Simulation summary

We ran r2SCAN meta-GGA on a nanosheet of MgSnGe2O4 and found that its average nearest-neighbor distance is 2.023 angstrom, its z_max − z_min of the atomic positions is 2.181 angstrom, its unit-cell edge length a is 5.216 angstrom, its lattice constant b is 5.235 angstrom, its average distance between Sn and its 4 nearest neighbours is 2.239 angstrom and its average distance between Ge and its 4 nearest neighbours is 2.054 angstrom.

When the (11-20) surface of InGaMgO4 in R3m (5.0 Å film) is calculated with DFT-LDA, the average nearest-neighbor distance is 1.925 angstrom, the z_max − z_min of the slab's atomic positions is 3.446 angstrom and the minimum nearest-neighbour distance is 1.848 angstrom.